Q: What does DFT-r2SCAN give for CeO2 (space group Fm-3m) (fluorite-type structure, in tension along [110], other stresses relaxed)?
A: The separation of the cerium–oxygen neighbours most extended by the load at 12.5% applied tensile strain is 2.544 Å.